Within PET-OMat-S (machine-learned potential), hexagonal TiAl (P-6m2) (+2% biaxial strain in the (0001) plane) (remark: without LO-TO splitting) is found to have a top zone-centre optical mode of 341 1/cm.
Within GGA-PBE, monoclinic LiCa4GaAs4 (Cm) (remark: without LO-TO splitting) is found to have a top zone-centre optical mode of 457 1/cm.
hexagonal HfMoN2 (P-6m2) was studied in r²SCAN (remark: without LO-TO splitting), where its top zone-centre optical mode equals 604 1/cm.
Within GGA-PBEsol, tetragonal YScInN3 (I4mm) (-2% biaxial strain in the (100) plane) (remark: without LO-TO splitting) is found to have a top zone-centre optical mode of 610 1/cm.